crystal & symmetry & case & theory & remark & result \\
\hline
trigonal In6PAs5 & P3m1 & biaxial ε∥ = +2.4%, (0001) plane & r2SCAN meta-GGA & - & strain component in the direction normal to (0001) -1.364 % \\
rhombohedral TiPbO3 & R3m & uniaxial strain ∥ [0001]: +2% & DFT (PBE) & - & ΔE vs. the undeformed cell 2.168 meV atom⁻¹; uniaxial stress (tension positive) 2.838 GPa \\
orthorhombic ordered Hf0.25Zr0.75O2 & Amm2 & biaxial ε∥ = +1.5%, (010) plane & PET-OMat-S (machine-learned potential) & - & ΔE vs. the undeformed cell 3.922 meV atom⁻¹; mean in-plane normal stress in the tension-positive convention 3.493 GPa \\
tetragonal ordered Hf0.75Zr0.25Se2 & P-42m & - & DFT (PBEsol) & doubtful & mh* (harmonic average over directions) 0.741 m_e \\